Computed values

Crystal	Symmetry	Case	Functional	Remark	Result	measured
AlLaTe2	Pm	uniaxial strain ∥ [001]: -3.6%	evGW@r2SCAN	-	computed band gap 0.82 eV	-
Al2CuSrSi	C2	-	HSE	-	volume 19.6 Å³ per atom	-
AlGa3InAs5	Imm2	-	r2SCAN+D4	-	computed smallest direct gap 0.949 eV	-
CaAuSb	F-43m	-	r²SCAN	-	lattice constant a 6.767 Å; density 7.690 g/cm³; mean distance to the nearest neighbour 2.930 Å; mean distance from Sb to its 4 nearest neighbours 2.930 Å	-
Cd3Sn2S3Se2	R3m	at 2 GPa	PBEsol+U	-	computed band gap 0.00 eV	-
Cd3MgSeTe3	Pm	-	r²SCAN	-	hole mass (harmonic mean over directions) 0.275 m_e	-
Nb3IrPd2	P4/mmm	-	vdW-DF2	-	density of states within about 0.2 eV of the Fermi level 0.915 states/eV per atom	-
Ta2VN3	R32	same cell size and shape as VW2N3	LDA	-	density of states within about 0.2 eV of the Fermi level 0.068 states/eV per atom	-
Co2CeP2	I4/mmm	-	PBEsol+SOC	-	density of states within about 0.4 eV of the Fermi level 1.310 states/eV per atom; largest spin moment on one atom 0.637 μB; largest orbital moment on one atom, in size 0.082 μB	-
defect chalcopyrite manganese gallium selenide	-	biaxial ε_∥ = -1.2%, (001) plane	GGA-PBEsol	-	lowest optical phonon at the zone centre (negative if imaginary) 69.65 cm⁻¹	-
CuAcTeO6	P312	+3.6% shear deformation between [11-20] and [0001]	GGA-PBEsol	without LO-TO splitting	top optical phonon 686 cm⁻¹	-
InPdCuY	F-43m	-	HSE	-	volume 19.0 Å³ per atom	-
Ba2SrPbTe4	P2/m	-	PET-MAD-S 1.6 (machine-learned potential)	without LO-TO splitting	top optical phonon 131 cm⁻¹	-
CuAuMg4	I422	-	PET-MAD-S 1.6 (machine-learned potential)	-	volume 19.0 Å³ per atom	-
Zn7Pd	Fm-3m	-	optB86b-vdW	-	density of states within about 0.2 eV of the Fermi level 0.265 states/eV per atom	-
PtMnO4	I41md	-	SevenNet-l3i5 (machine-learned potential)	not the ground state	elastic constant C11 331.2 GPa; elastic constant C12 19.93 GPa; elastic constant C13 115.5 GPa; elastic constant C33 337.9 GPa; elastic constant C44 71.66 GPa	-
Sc2MgGeO6	P-3m1	biaxial ε_∥ = +0.8%, (0001) plane	GAM	-	lowest optical phonon at the zone centre (negative if imaginary) 26.50 cm⁻¹	-
Ag5Ba	F-43m	-	HSE	-	density of states within about 0.2 eV of the Fermi level 0.605 states/eV per atom	-
InGa5BN7	R3m	-	HSE12s	-	mean electron mass 0.24 electron masses	-
PdYP	P63/mmc	(0001) biaxial strain, ε_∥ = +3%, ε_⊥ = 0	HSE	-	computed band gap 0.00 eV	-
NaInSe2	P-3m1	-	GGA-PBEsol	-	computed smallest direct gap 1.145 eV	-
carbon dioxide	C2	biaxial ε_∥ = -1%, (001) plane	r²SCAN	-	lattice constant a 5.974 Å; lattice constant b 9.867 Å; lattice constant c 4.003 Å; density 2.708 g/cm³; mean distance to the nearest neighbour 1.379 Å; shortest distance from O to its first shell of neighbours 1.365 Å	unstrained CO2 (solid, Pa-3): density = 1564 kg/m³ (194.75 K, solid at sublimation point)
Ge9Si	I-4	-	HSE03	-	computed band gap 0.73 eV	-
VTa2WC3	R3m	-	r²SCAN	-	volume 11.4 Å³ per atom	-